Relaxed structures from a DFT study of interstitial O next to interstitial O in HfZrO4 (Pc); polar orthorhombic phase, Hf and Zr in alternate (001) planes, at a 3-fold site of O

They can include metastable forms, forms that only their symmetry keeps from distorting, and reference structures, such as a clean host or a free molecule. Many lattices were held, and may come from another functional. Learned potentials proposed many of the starting structures, and made any amorphous part.

A supercell with the defect (16 Hf, 66 O and 16 Zr atoms), relaxed in r2SCAN:
98
Lattice="10.5309 0 -0.0159 -0.0154 5.0511 10.1562 5.2654 -10.1022 -0.008" pbc="T T T"
Hf 10.712 -8.931 0.014
Hf 8.122 -6.222 0.021
Hf 5.465 -3.842 0.015
Hf 8.112 -1.174 -0.001
O 11.935 -5.252 1.224
O 6.678 -5.25 1.248
O 9.331 -4.856 1.24
O 4.017 -4.814 1.238
O 1.39 -0.211 1.236
O 4.022 0.202 1.23
O 9.322 0.206 1.248
O 6.689 -0.204 1.257
O 11.194 -2.888 1.747
O 5.953 -2.897 1.804
O 8.591 -2.163 1.797
O 3.291 -2.139 1.779
O 5.914 -7.993 1.889
O 11.159 -7.978 1.873
O 13.77 -7.169 1.872
O 8.577 -7.149 1.884
Zr 5.072 -6.253 2.449
Zr 7.748 -3.884 2.511
Zr 12.975 -3.846 2.478
Zr 5.104 -1.169 2.485
Zr 10.36 -1.19 2.511
Zr 2.462 1.216 2.471
Zr 7.729 1.181 2.535
Zr 10.388 -6.225 2.552
O 3.89 0.265 3.744
O 6.489 -5.305 3.759
O 11.764 -5.22 3.801
O 3.83 -4.879 3.762
O 9.13 -4.844 3.812
O 6.474 -0.204 3.825
O 1.208 -0.145 3.756
O 9.096 0.174 3.802
O 12.351 -2.796 4.23
O 4.476 -2.216 4.176
O 15.07 -7.234 4.334
O 7.156 -2.88 4.276
O 9.83 -7.197 4.424
O 9.784 -2.179 4.392
O 1.939 2.164 4.403
O 7.167 2.179 4.389
Hf 5.362 -3.943 4.885
Hf 2.761 -1.076 4.872
Hf 13.338 -6.226 5.041
Hf 10.685 1.187 5.031
Hf 8.059 -6.216 5.063
Hf 10.705 -3.871 5.069
Hf 8.02 -1.195 5.059
Hf 5.434 1.174 5.07
O 11.936 -5.27 6.31
O 6.689 -5.091 6.297
O 9.322 -4.88 6.325
O 14.626 -4.896 6.283
O 3.036 -2.492 6.338
O 11.937 -0.225 6.27
O 4.006 0.104 6.28
O 9.321 0.189 6.314
O 5.656 -2.518 6.366
O 6.717 -0.113 6.352
O 8.495 -2.155 6.907
O 5.91 2.114 6.943
O 0.681 2.174 6.868
O 3.286 2.9 6.917
O 8.577 2.914 6.882
O 11.124 -2.956 6.981
Zr 10.374 -6.264 7.591
Zr 15.671 -6.203 7.571
Zr 10.362 -1.185 7.578
Zr 2.454 1.155 7.566
Zr 7.795 1.213 7.611
Zr 12.944 -3.961 7.696
Zr 7.859 -3.919 7.666
O 5.954 -2.948 7.724
O 3.338 -2.075 7.696
Zr 5.178 -0.989 7.741
O 11.783 -0.219 8.839
O 6.548 -5.29 8.871
O 11.768 -5.278 8.887
O 9.177 -4.881 8.885
O 14.43 -4.847 8.88
O 6.591 -0.166 8.935
O 9.164 0.189 8.871
O 3.914 0.287 8.877
O 9.832 -2.18 9.45
O 1.916 2.149 9.422
O 9.811 2.863 9.402
O 7.194 2.199 9.454
O 4.56 2.893 9.47
O 12.462 -2.95 9.603
O 7.305 -2.972 9.684
O 4.652 -2.013 9.775
Hf 5.461 -3.863 10.146
Hf 13.334 -1.171 10.133
Hf 10.707 1.162 10.102
Hf 2.786 3.859 10.133

A supercell with the defect (16 Hf, 66 O and 16 Zr atoms), relaxed in HSE06:
98
Lattice="10.5309 0 -0.0159 -0.0154 5.0511 10.1562 5.2654 -10.1022 -0.008" pbc="T T T"
Hf 5.479 -8.908 0.002
Hf 10.712 -8.924 0.025
Hf 8.12 -6.227 0.03
Hf 13.354 -6.227 -0.007
Hf 5.464 -3.837 0.025
Hf 8.112 -1.178 0.007
O 11.951 -5.236 1.236
O 1.408 -0.197 1.249
O 4.036 0.191 1.241
O 6.692 -5.239 1.258
O 9.343 -4.868 1.251
O 4.036 -4.829 1.251
O 6.701 -0.191 1.266
O 9.336 0.191 1.256
O 11.209 -2.87 1.734
O 5.968 -2.879 1.789
O 3.307 -2.16 1.759
O 8.604 -2.18 1.784
O 5.932 -7.973 1.873
O 11.176 -7.958 1.86
O 8.593 -7.17 1.867
O 13.789 -7.189 1.858
Zr 5.076 -6.254 2.465
Zr 7.746 -3.881 2.522
Zr 12.976 -3.841 2.491
Zr 5.102 -1.172 2.495
Zr 10.357 -1.196 2.522
Zr 2.462 1.218 2.485
Zr 7.726 1.183 2.547
Zr 10.384 -6.226 2.563
O 6.473 -5.289 3.765
O 11.75 -5.209 3.806
O 3.817 -4.887 3.771
O 9.113 -4.859 3.818
O 6.459 -0.194 3.83
O 1.196 -0.137 3.765
O 3.872 0.249 3.75
O 9.083 0.162 3.806
O 12.335 -2.783 4.213
O 4.459 -2.229 4.157
O 15.061 -7.246 4.32
O 7.143 -2.868 4.262
O 12.424 -7.914 4.367
O 9.819 -7.21 4.406
O 9.769 -2.194 4.373
O 1.928 2.176 4.385
Hf 5.353 -3.937 4.892
Hf 2.751 -1.08 4.881
Hf 10.684 1.193 5.045
Hf 8.058 -6.222 5.076
Hf 13.337 -6.232 5.054
Hf 10.701 -3.867 5.078
Hf 8.018 -1.2 5.067
Hf 5.433 1.178 5.081
O 11.946 -5.26 6.32
O 6.702 -5.083 6.306
O 9.333 -4.891 6.337
O 14.64 -4.914 6.286
O 3.052 -2.508 6.333
O 11.947 -0.211 6.279
O 4.014 0.099 6.289
O 9.331 0.177 6.323
O 5.666 -2.504 6.363
O 6.725 -0.104 6.362
O 8.507 -2.174 6.892
O 5.925 2.134 6.926
O 0.694 2.191 6.857
O 3.3 2.882 6.904
O 8.591 2.894 6.869
O 11.134 -2.936 6.962
Zr 10.372 -6.268 7.603
Zr 15.668 -6.204 7.583
Zr 10.356 -1.186 7.591
Zr 2.452 1.157 7.58
Zr 7.792 1.215 7.621
Zr 12.935 -3.953 7.706
Zr 7.857 -3.92 7.678
O 5.964 -2.931 7.686
O 3.343 -2.091 7.658
Zr 5.171 -0.991 7.751
O 11.771 -0.21 8.845
O 6.535 -5.278 8.878
O 11.755 -5.262 8.891
O 9.164 -4.892 8.893
O 14.416 -4.856 8.881
O 6.574 -0.153 8.94
O 9.151 0.18 8.877
O 3.9 0.273 8.883
O 9.822 -2.191 9.433
O 1.905 2.161 9.406
O 7.184 2.213 9.437
O 9.802 2.853 9.389
O 4.551 2.88 9.452
O 12.449 -2.934 9.58
O 7.297 -2.961 9.662
O 4.642 -2.025 9.747
Hf 10.707 1.167 10.113
Hf 2.784 3.856 10.143

A supercell with the defect (16 Hf, 66 O and 16 Zr atoms), relaxed in PBEsol:
98
Lattice="10.5309 0 -0.0159 -0.0154 5.0511 10.1562 5.2654 -10.1022 -0.008" pbc="T T T"
Hf 10.713 -8.93 0.014
Hf 8.123 -6.221 0.021
Hf 5.467 -3.84 0.017
Hf 8.113 -1.174 -0.001
O 11.935 -5.251 1.231
O 9.332 -4.858 1.249
O 4.017 -4.815 1.246
O 1.39 -0.209 1.243
O 4.021 0.201 1.237
O 6.678 -5.248 1.258
O 6.69 -0.201 1.265
O 9.323 0.205 1.255
O 11.201 -2.882 1.743
O 5.958 -2.891 1.804
O 8.596 -2.169 1.793
O 3.297 -2.143 1.779
O 5.92 -7.983 1.876
O 11.165 -7.972 1.867
O 8.583 -7.156 1.877
O 13.777 -7.176 1.861
Zr 5.068 -6.25 2.451
Zr 7.744 -3.885 2.513
Zr 12.971 -3.847 2.476
Zr 5.101 -1.163 2.484
Zr 10.357 -1.189 2.51
Zr 2.457 1.215 2.47
Zr 7.727 1.181 2.534
Zr 10.385 -6.224 2.552
O 3.89 0.269 3.745
O 6.487 -5.306 3.764
O 11.761 -5.218 3.803
O 3.826 -4.877 3.764
O 9.126 -4.846 3.817
O 6.473 -0.203 3.827
O 1.205 -0.145 3.757
O 9.095 0.174 3.805
O 12.356 -2.801 4.232
O 4.481 -2.208 4.18
O 15.067 -7.233 4.324
O 7.157 -2.883 4.275
O 9.828 -7.196 4.416
O 9.785 -2.179 4.379
O 1.937 2.162 4.393
O 7.166 2.179 4.382
Hf 5.361 -3.941 4.887
Hf 2.761 -1.075 4.872
Hf 13.338 -6.225 5.04
Hf 10.684 1.187 5.03
Hf 8.057 -6.217 5.064
Hf 10.704 -3.871 5.069
Hf 8.022 -1.196 5.057
Hf 5.434 1.174 5.068
O 11.932 -5.276 6.317
O 6.687 -5.085 6.306
O 9.323 -4.884 6.333
O 14.623 -4.898 6.29
O 3.023 -2.495 6.338
O 11.932 -0.223 6.276
O 3.999 0.103 6.286
O 9.319 0.189 6.322
O 5.642 -2.515 6.372
O 6.716 -0.116 6.359
O 8.508 -2.162 6.894
O 5.912 2.114 6.941
O 0.686 2.182 6.86
O 3.291 2.894 6.912
O 8.581 2.907 6.877
O 11.122 -2.957 6.98
Zr 10.372 -6.264 7.59
Zr 15.666 -6.203 7.572
Zr 10.358 -1.186 7.577
Zr 2.449 1.154 7.562
Zr 7.79 1.212 7.61
Zr 12.936 -3.966 7.697
Zr 7.865 -3.92 7.668
O 5.987 -2.92 7.725
O 3.365 -2.103 7.691
Zr 5.174 -0.98 7.744
O 11.78 -0.219 8.84
O 6.544 -5.29 8.874
O 11.763 -5.279 8.893
O 9.176 -4.884 8.892
O 14.427 -4.849 8.883
O 6.59 -0.162 8.943
O 9.161 0.187 8.874
O 3.906 0.291 8.881
O 9.829 -2.18 9.441
O 1.914 2.148 9.414
O 7.193 2.2 9.447
O 9.81 2.863 9.395
O 4.558 2.893 9.464
O 12.459 -2.949 9.591
O 7.306 -2.975 9.672
O 4.65 -2.01 9.756
Hf 5.463 -3.864 10.14
Hf 13.335 -1.169 10.129
Hf 10.708 1.161 10.101
Hf 2.786 3.858 10.132

A supercell with the defect (16 Hf, 66 O and 16 Zr atoms), relaxed in RPBE:
98
Lattice="10.5309 0 -0.0159 -0.0154 5.0511 10.1562 5.2654 -10.1022 -0.008" pbc="T T T"
Hf 10.711 -8.933 0.005
Hf 8.123 -6.224 0.012
Hf 5.465 -3.842 0.006
Hf 8.111 -1.175 -0.01
O 6.664 -5.262 1.243
O 11.916 -5.268 1.22
O 3.998 -4.799 1.232
O 9.316 -4.845 1.235
O 1.371 -0.226 1.229
O 4.007 0.213 1.224
O 9.305 0.218 1.245
O 6.674 -0.219 1.254
O 5.941 -2.912 1.824
O 11.181 -2.899 1.763
O 8.578 -2.154 1.815
O 3.277 -2.126 1.799
O 5.9 -8.006 1.912
O 11.144 -7.99 1.893
O 13.757 -7.158 1.893
O 8.561 -7.136 1.908
Zr 5.067 -6.249 2.435
Zr 10.384 -6.221 2.542
Zr 7.745 -3.891 2.499
Zr 12.968 -3.851 2.465
Zr 5.1 -1.167 2.473
Zr 10.354 -1.187 2.499
Zr 2.459 1.212 2.458
Zr 7.723 1.176 2.522
O 6.501 -5.325 3.747
O 3.835 -4.868 3.747
O 1.214 -0.157 3.74
O 3.903 0.283 3.732
O 11.773 -5.233 3.791
O 9.142 -4.829 3.802
O 6.482 -0.219 3.814
O 9.103 0.187 3.792
O 12.37 -2.815 4.238
O 4.496 -2.198 4.187
O 15.091 -7.211 4.348
O 7.179 -2.903 4.288
O 9.85 -7.174 4.44
O 9.806 -2.157 4.407
O 1.961 2.138 4.42
O 7.187 2.158 4.403
Hf 5.368 -3.946 4.874
Hf 2.767 -1.074 4.859
Hf 13.339 -6.225 5.029
Hf 10.685 1.184 5.019
Hf 8.058 -6.217 5.053
Hf 10.708 -3.871 5.062
Hf 8.021 -1.195 5.051
Hf 5.435 1.174 5.06
O 11.924 -5.282 6.307
O 6.674 -5.102 6.294
O 9.308 -4.869 6.318
O 14.611 -4.882 6.282
O 3.025 -2.487 6.345
O 11.922 -0.239 6.265
O 6.707 -0.118 6.346
O 3.993 0.114 6.276
O 9.308 0.2 6.309
O 5.657 -2.517 6.367
O 8.49 -2.145 6.926
O 0.67 2.163 6.884
O 3.273 2.912 6.936
O 8.565 2.928 6.902
O 11.114 -2.972 7.008
O 5.897 2.101 6.966
Zr 10.37 -6.26 7.577
Zr 15.669 -6.2 7.558
Zr 10.361 -1.184 7.565
Zr 2.449 1.151 7.552
Zr 7.794 1.212 7.599
Zr 12.948 -3.97 7.69
Zr 7.856 -3.922 7.655
O 5.951 -2.947 7.741
O 3.333 -2.069 7.715
Zr 5.178 -0.979 7.734
O 11.79 -0.232 8.828
O 6.553 -5.302 8.859
O 11.776 -5.297 8.878
O 9.186 -4.868 8.873
O 14.44 -4.837 8.873
O 6.602 -0.179 8.924
O 9.171 0.199 8.858
O 3.919 0.305 8.866
O 1.933 2.129 9.434
O 9.829 2.882 9.413
O 9.853 -2.158 9.468
O 7.214 2.175 9.47
O 4.578 2.915 9.485
O 12.486 -2.977 9.627
O 7.323 -2.995 9.699
O 4.671 -1.989 9.797
Hf 5.456 -3.864 10.14
Hf 13.329 -1.17 10.125
Hf 10.705 1.161 10.09
Hf 2.785 3.858 10.123
